First-principles data

- samarium zinc vanadium oxide Sm<sub>2</sub>ZnVO<sub>6</sub> (P4/mmm, No. 123): PET-OMat-S (machine-learned potential) frequency of the lowest Γ-point optical mode (negative values denote imaginary frequencies) -145.0 cm^-1
- CrMnAs2 (P-3m1): SevenNet-l3i5 (machine-learned potential) frequency of the lowest Γ-point optical mode (negative values denote imaginary frequencies) 118.0 cm^-1
- hexagonal lithium phosphide (P6<sub>3</sub>/mmc, No. 194): GGA-PBE frequency of the lowest Γ-point optical mode (negative values denote imaginary frequencies) 127.0 cm^-1, average high-frequency dielectric constant 6.873, isotropically averaged refractive index n(λ → ∞) 2.622, birefringence Δn (n<sub>e</sub> − n<sub>o</sub>) 0.036
- intermetallic RuCu<sub>3</sub> (P4/mmm, No. 123): GGA-PBEsol frequency of the lowest Γ-point optical mode (negative values denote imaginary frequencies) 117.0 cm^-1